First-principles data

| Formula | Case | Method | Remark | Electron affinity [eV] |
|---|---|---|---|---|
| TaReS2Se2 | sheet | DFT (PBEsol) | doubtful | 4.56 |
| Bi₂Ge₂Te₅ | ultrathin sheet | TASK | - | 3.83 |
| zirconium disulphide | ultrathin sheet | DFT (LDA) | - | 5.54 |
| dibismuth tritelluride | ultrathin sheet | PBEsol+D3 | - | 4.32 |
| GaB3N2P2 | sheet, -1% uniaxial strain in its plane, at right angles to a shortest lattice vector | LAK | doubtful | 3.36 |
| GeS₃Sn | ultrathin sheet, in-plane strain: +1%, biaxial | DFT (LDA) | - | 3.78 |
| AsO₆SbU | ultrathin sheet, in-plane strain: +3%, biaxial | DFT (PBEsol) | doubtful | 4.31 |
| Sn2SeTe | sheet, +2% biaxial strain in its plane | DFT (r2SCAN) | - | 3.39 |
| SSb₄SeTe₄ | ultrathin sheet, εxx = +2%, other strain components zero, x ∥ shortest lattice vector | HSE06@PBE | doubtful | 4.11 |
| WMoS3Te | sheet, +1.6% biaxial strain in its plane | HSE06@PBE | doubtful | 4.39 |
| AgAs2BiSe6 | sheet | revTPSS | doubtful | 4.84 |
| GeBiSbTe4 | sheet | rev-vdW-DF2 | - | 4.37 |